aluminum-doped Hf0.5Zr0.5O2 in the polar Pca2_1 phase, Al on 12.5% of cation sites with compensating V_O on 3.12% of O sites (single-domain (111) epitaxial film at 0% in-plane biaxial strain, single Hf14Zr14Al4O62 SQS, 1 ∥ long axis, 3 ∥ polarization defined relative to the fluorite phase) was studied in PBEsol (remark: not checked against measurements; a more distorted form of the stress-free polar phase is lower; linear only in small strains), where its elastic constant C11 equals 295 GPa, its elastic constant C22 equals 354 GPa, its elastic constant C33 equals 341 GPa, its elastic constant C23 equals 115 GPa, its elastic constant C13 equals 94 GPa and its elastic constant C12 equals 118 GPa.
polar orthorhombic (Pca21) Hf0.5Zr0.5O2 with La on 6.25% of the cation sites and F on 3.12% of the anion sites (cell and ions relaxed to zero stress, single Hf15Zr15La2O62F2 SQS cell, single-domain state, 1 along the long axis, 3 along P measured from the fluorite phase) was studied in r²SCAN+rVV10 (remark: not checked against measurements), where its elastic constant C11 equals 350 GPa, its elastic constant C22 equals 381 GPa, its elastic constant C33 equals 372 GPa, its elastic constant C23 equals 132 GPa, its elastic constant C13 equals 110 GPa and its elastic constant C12 equals 144 GPa.
Within PBEsol, wz-AlN with Hf and compensating vacancies on 6.25% and 2.08% of the cation lattice sites, respectively (film orientation (0001), +2% biaxial strain, single quasi-random Al44Hf3N48 supercell, mono-domain) (remark: not checked against measurements) is found to have an elastic constant C11 of 315 GPa, an elastic constant C12 of 112 GPa, an elastic constant C13 of 107 GPa, an elastic constant C33 of 237 GPa and an elastic constant C44 of 110 GPa.
wurtzite GaN alloyed with Y at 25% of the cation sites (unstressed single-domain crystal, disorder represented by a single Ga36Y12N48 quasirandom cell) was studied in r²SCAN+rVV10 (remark: not checked against measurements), where its elastic constant C11 equals 260 GPa, its elastic constant C12 equals 132 GPa, its elastic constant C13 equals 116 GPa, its elastic constant C33 equals 248 GPa and its elastic constant C44 equals 69 GPa.
polar orthorhombic (Pca21) ZrO2 with Sn on 3.12% of the cation sites and uncompensated vacancies on 1.56% of the O sites (stress-free, one quasi-random Zr31SnO63 cell, single domain, axis 1 the long one and 3 along the polarization as counted from fluorite) was studied in HSE06 (remark: not checked against measurements), where its elastic constant C11 equals 333 GPa, its elastic constant C22 equals 379 GPa, its elastic constant C33 equals 377 GPa, its elastic constant C23 equals 123 GPa, its elastic constant C13 equals 92 GPa and its elastic constant C12 equals 122 GPa.
Within r²SCAN, wurtzite AlN alloyed with Lu at 33.3% of the cation sites (film orientation (0001), -1% biaxial strain, single quasi-random Al32Lu16N48 supercell, mono-domain) (remark: not checked against measurements) is found to have an elastic constant C11 of 291 GPa, an elastic constant C12 of 142 GPa, an elastic constant C13 of 128 GPa, an elastic constant C33 of 249 GPa and an elastic constant C44 of 82 GPa.
Within r²SCAN+rVV10, In/Ta co-substituted Pca2₁ Hf0.5Zr0.5O2 (In on 3.12% of cation sites, Ta on 3.12% of cation sites) (cell and ions relaxed to zero stress, single Hf15Zr15InTaO64 SQS cell, single-domain state, 1 along the long axis, 3 along P measured from the fluorite phase) (remark: not checked against measurements) is found to have an elastic constant C11 of 383 GPa, an elastic constant C22 of 400 GPa, an elastic constant C33 of 387 GPa, an elastic constant C23 of 130 GPa, an elastic constant C13 of 112 GPa and an elastic constant C12 of 149 GPa.
wurtzite-type Al0.67Sc0.33N with magnesium substituted on 4.17% and titanium on 4.17% of the cation sites (unstressed single-domain crystal, disorder represented by a single Al28Sc16Ti2Mg2N48 quasirandom cell) was studied in LDA (remark: not checked against measurements), where its elastic constant C11 equals 299 GPa, its elastic constant C12 equals 160 GPa, its elastic constant C13 equals 143 GPa, its elastic constant C33 equals 160 GPa and its elastic constant C44 equals 102 GPa.
Pca2₁ Hf0.5Zr0.5O2 (single-domain (101) epitaxial film at -3% in-plane biaxial strain, single Hf16Zr16O64 SQS, 1 ∥ long axis, 3 ∥ polarization defined relative to the fluorite phase) was studied in r²SCAN (remark: not checked against measurements), where its elastic constant C11 equals 425 GPa, its elastic constant C22 equals 387 GPa, its elastic constant C33 equals 397 GPa, its elastic constant C23 equals 138 GPa, its elastic constant C13 equals 129 GPa and its elastic constant C12 equals 187 GPa.
polar orthorhombic (Pca21) ZrO2 with Ce on 12.5% of the cation sites ((001) film at 0% biaxial strain, one quasi-random Zr28Ce4O64 cell, single domain, axis 1 the long one and 3 along the polarization as counted from fluorite) was studied in PBEsol (remark: not checked against measurements), where its elastic constant C11 equals 339 GPa, its elastic constant C22 equals 366 GPa, its elastic constant C33 equals 361 GPa, its elastic constant C23 equals 133 GPa, its elastic constant C13 equals 118 GPa and its elastic constant C12 equals 142 GPa.
Within LDA, strontium-doped ZrO2 in the polar Pca2_1 phase, Sr on 3.12% of cation sites with compensating V_O on 1.56% of O sites (single-domain (111) epitaxial film at -2% in-plane biaxial strain, single Zr31SrO63 SQS, 1 ∥ long axis, 3 ∥ polarization defined relative to the fluorite phase) (remark: not checked against measurements) is found to have an elastic constant C11 of 414 GPa, an elastic constant C22 of 371 GPa, an elastic constant C33 of 341 GPa, an elastic constant C23 of 122 GPa, an elastic constant C13 of 140 GPa and an elastic constant C12 of 179 GPa.
polar orthorhombic (space group No. 29) ZrO2 with Ca on 3.12% of cation sites, compensating V_O on 1.56% and uncompensated V_O on 1.56% of O sites (cell and ions relaxed to zero stress, single Zr31CaO62 SQS cell, single-domain state, 1 along the long axis, 3 along P measured from the fluorite phase) was studied in r²SCAN (remark: not checked against measurements), where its elastic constant C11 equals 339 GPa, its elastic constant C22 equals 366 GPa, its elastic constant C33 equals 364 GPa, its elastic constant C23 equals 123 GPa, its elastic constant C13 equals 106 GPa and its elastic constant C12 equals 135 GPa.
Within HSE06, antimony-doped ZrO2 in the polar Pca2_1 phase, Sb on 6.25% of cation sites with compensating V_O on 1.56% of O sites (cell and ions relaxed to zero stress, single Zr30Sb2O63 SQS cell, single-domain state, 1 along the long axis, 3 along P measured from the fluorite phase) (remark: not checked against measurements) is found to have an elastic constant C11 of 323 GPa, an elastic constant C22 of 362 GPa, an elastic constant C33 of 361 GPa, an elastic constant C23 of 117 GPa, an elastic constant C13 of 94 GPa and an elastic constant C12 of 125 GPa.
Within r²SCAN, wurtzite-type AlN with magnesium substituted on 8.33% and zirconium on 8.33% of the cation sites (film orientation (0001), 0% biaxial strain, single quasi-random Al40Mg4Zr4N48 supercell, mono-domain) (remark: not checked against measurements) is found to have an elastic constant C11 of 352 GPa, an elastic constant C12 of 139 GPa, an elastic constant C13 of 114 GPa, an elastic constant C33 of 304 GPa and an elastic constant C44 of 108 GPa.
Within HSE06, aluminum-doped ZrO2 in the polar Pca2_1 phase, Al on 18.8% of cation sites with compensating V_O on 4.69% of O sites (cell and ions relaxed to zero stress, single Zr26Al6O61 SQS cell, single-domain state, 1 along the long axis, 3 along P measured from the fluorite phase) (remark: not checked against measurements; the polar phase is strongly distorted) is found to have an elastic constant C11 of 246 GPa, an elastic constant C22 of 331 GPa, an elastic constant C33 of 365 GPa, an elastic constant C23 of 135 GPa, an elastic constant C13 of 78 GPa and an elastic constant C12 of 133 GPa.
Within PBEsol, Pca21-phase ZrO2 with germanium on 3.12% of its cation sites and charge-uncompensated vacancies on 3.12% of its O sites (cell and ions relaxed to zero stress, single Zr31GeO62 SQS cell, single-domain state, 1 along the long axis, 3 along P measured from the fluorite phase) (remark: not checked against measurements) is found to have an elastic constant C11 of 336 GPa, an elastic constant C22 of 338 GPa, an elastic constant C33 of 327 GPa, an elastic constant C23 of 114 GPa, an elastic constant C13 of 104 GPa and an elastic constant C12 of 135 GPa.
Si/Sn co-substituted Pca2₁ HfO2 (Si on 3.12% of cation sites, Sn on 3.12% of cation sites) (cell and ions relaxed to zero stress, single Hf30SiSnO64 SQS cell, single-domain state, 1 along the long axis, 3 along P measured from the fluorite phase) was studied in r²SCAN (remark: not checked against measurements), where its elastic constant C11 equals 290 GPa, its elastic constant C22 equals 381 GPa, its elastic constant C33 equals 388 GPa, its elastic constant C23 equals 122 GPa, its elastic constant C13 equals 73 GPa and its elastic constant C12 equals 105 GPa.
wurtzite-type AlN with calcium substituted on 8.33% and hafnium on 8.33% of the cation sites (film orientation (0001), -3% biaxial strain, single quasi-random Al40Ca4Hf4N48 supercell, mono-domain) was studied in PBEsol (remark: not checked against measurements), where its elastic constant C11 equals 343 GPa, its elastic constant C12 equals 164 GPa, its elastic constant C13 equals 122 GPa, its elastic constant C33 equals 339 GPa and its elastic constant C44 equals 76 GPa.
Within PBEsol, wz-ZnO with Ge and compensating vacancies on 4.17% and 4.17% of the cation lattice sites, respectively (unstressed single-domain crystal, disorder represented by a single Zn44Ge2O48 quasirandom cell) (remark: not checked against measurements; the gap is narrow, which makes responses unsure) is found to have an elastic constant C11 of 175 GPa, an elastic constant C12 of 103 GPa, an elastic constant C13 of 90 GPa, an elastic constant C33 of 187 GPa and an elastic constant C44 of 34 GPa.
wurtzite ZnO alloyed with Ca at 33.3% of the cation sites (unstressed single-domain crystal, disorder represented by a single Zn32Ca16O48 quasirandom cell) was studied in LDA (remark: not checked against measurements), where its elastic constant C11 equals 171 GPa, its elastic constant C12 equals 118 GPa, its elastic constant C13 equals 107 GPa, its elastic constant C33 equals 127 GPa and its elastic constant C44 equals 34 GPa.
Within PBEsol, scandium-doped HfO2 in the polar Pca2_1 phase, Sc on 6.25% of cation sites with compensating V_O on 1.56% of O sites (single-domain (111) epitaxial film at -1% in-plane biaxial strain, single Hf30Sc2O63 SQS, 1 ∥ long axis, 3 ∥ polarization defined relative to the fluorite phase) (remark: not checked against measurements) is found to have an elastic constant C11 of 402 GPa, an elastic constant C22 of 393 GPa, an elastic constant C33 of 393 GPa, an elastic constant C23 of 136 GPa, an elastic constant C13 of 130 GPa and an elastic constant C12 of 165 GPa.
Within LDA, wurtzite AlN alloyed with La at 33.3% of the cation sites (film orientation (0001), +1% biaxial strain, single quasi-random Al32La16N48 supercell, mono-domain) (remark: not checked against measurements) is found to have an elastic constant C11 of 190 GPa, an elastic constant C12 of 108 GPa, an elastic constant C13 of 105 GPa, an elastic constant C33 of 229 GPa and an elastic constant C44 of 42 GPa.
erbium-doped Hf0.5Zr0.5O2 in the polar Pca2_1 phase, Er on 6.25% of cation sites with compensating V_O on 1.56% of O sites (cell and ions relaxed to zero stress, single Hf15Zr15Er2O63 SQS cell, single-domain state, 1 along the long axis, 3 along P measured from the fluorite phase) was studied in LDA (remark: not checked against measurements), where its elastic constant C11 equals 396 GPa, its elastic constant C22 equals 391 GPa, its elastic constant C33 equals 380 GPa, its elastic constant C23 equals 135 GPa, its elastic constant C13 equals 133 GPa and its elastic constant C12 equals 167 GPa.
Within r²SCAN, calcium-doped ZrO2 in the polar Pca2_1 phase, Ca on 3.12% of cation sites with compensating V_O on 1.56% of O sites (single-domain (111) epitaxial film at -1% in-plane biaxial strain, single Zr31CaO63 SQS, 1 ∥ long axis, 3 ∥ polarization defined relative to the fluorite phase) (remark: not checked against measurements) is found to have an elastic constant C11 of 368 GPa, an elastic constant C22 of 380 GPa, an elastic constant C33 of 377 GPa, an elastic constant C23 of 129 GPa, an elastic constant C13 of 117 GPa and an elastic constant C12 of 148 GPa.